Compound & Space group & Functional & Remark & ΔE$_{mix}$ vs. Pmm2 In$_2$Al$_2$NAs$_3$ and Pmm2 In$_2$Ga$_2$NAs$_3$ [meV per atom] \\
\hline
ordered In$_2$Al$_{0.5}$Ga$_{1.5}$NAs$_3$ & Cm, monoclinic & GFN1-xTB (tight binding) & doubtful: it includes the strain energy of another functional's geometry & -11.38 \\